First-principles data

Formula, Symmetry, Theory, Mean atomic volume [A^3/atom]
NbRh2Al, "P4/mmm, no. 123", r²SCAN+rVV10+SOC, 14